Calculated properties

crystal, space group, functional, formation energy [eV/atom]
Mg4Pt2Ag, R-3m, PET-OMat-S (machine-learned potential), -0.6